Calculated properties

Crystal, Symmetry, Functional, Calculated band gap [eV]
trigonal BaSrFe4O8, "P-31m, trigonal", HSE, 4.7
orthorhombic SrNi2Ti2O7, "Fmm2, orthorhombic", HSE, 3.9
monoclinic Bi3In5S12, "C2/m, monoclinic", HSE, 2.1
orthorhombic ReF6, "Pnma, orthorhombic", HSE, 1.8
HgIn2TeS3, P1, r2SCAN+rVV10, 1.2
triclinic Ag5Al4, "P-1, triclinic", r²SCAN, 0.0
Ti2Fe2Ru2GaAl, P-4m2, HSE, 0.3
monoclinic C2H3CuO2, "P21/m, monoclinic", r2SCAN+rVV10, 1.4